Simulation summary

- WMoN2 in P3m1, +0.75% biaxial strain in the (11-20) plane: PBE strain normal to the (11-20) plane -0.941 %
- trigonal In2AlP2As in P3m1, no. 156: SevenNet-0 (machine-learned potential) elastic constant C44 21.35 GPa